First-principles data

compound & system & method & remark & reaction energy per molecule (from the uncoated surface and the gas, negative if favourable) [eV] & work function of the uncoated surface [eV] \\
\hline
bare Cu(100) surface & ordered monolayer of the carboxylic acid C3H6O2 (R-COOH → RCOO* + ½ H2, R = ethyl), 5.26 molecules per nm², 2 per cell & r2SCAN+rVV10 on rev-vdW-DF2 geometries & not checked against measurements & -1.34 & 4.67 \\